DFT results

At the r2SCAN level, Co diffusion along the Σ7 (21-30)[0001] symmetric tilt grain boundary in hcp Ru (remark: this method missed its lab check) shows a Co_Ru–V_Ru pair migration barrier along [0001] of 1.91 eV and a Co_Ru–V_Ru pair migration barrier along [4$\bar{5}$10] of 2.67 eV.